DFT results

formula & case & functional & remark & core-level O 1s binding-energy shift (relative to its element's mean in the defect-free film, mean over 28 sites) [eV] & core-level O 1s binding-energy shift (relative to its element's mean in the defect-free film, lowest of 28 sites) [eV] & core-level O 1s binding-energy shift (relative to its element's mean in the defect-free film, highest of 28 sites) [eV] & core-level O 1s binding-energy shift (relative to its element's mean in the defect-free film, mean over the 3 sites where it's bonded to 1 Ga and 1 Zn) [eV] & core-level O 1s binding-energy shift (relative to its element's mean in the defect-free film, mean over the 3 sites where it's bonded to 2 In and 1 Zn) [eV] & core-level O 1s binding-energy shift (relative to its element's mean in the defect-free film, mean over the 4 sites where it's bonded to 1 In and 1 Ga) [eV] \\
\hline
a-InGaZnO$_4$ (cooling rate 3 K/ps) & hydroxyl's O at interstitial H (charge -1; with two electrons trapped on metals) & r2SCAN ΔSCF & a learned potential made the glass; without the cell's charged background, about 0.2 eV higher per unit of positive charge; some sites may ionize in a larger cell; some sites aren't minima in HSE06; most sites include a lasting rearrangement of the glass; most sites are probably less stable than at charge +1 & 1.03 & 0.02 & 2.14 & 1.18 & 1.34 & 0.91 \\